Simulation summary

A Si atom (in SiH3; bonded to 3 H, and to O of the surface) of reacted SiH3Cl (split into SiH3 (on O) and Cl (on Hf)) on clean (-111) face of HfO$_{2}$ in the monoclinic phase (θ = 0.76 nm⁻²) was studied in PBEsol ΔSCF on r²SCAN+rVV10 geometries (remark: not checked against measurements; other products may be lower), where its Si 2p3/2 XPS chemical shift vs. the Si atom bonded to 3 H and Cl in the free SiH$_{3}$Cl molecule equals -1.51 eV.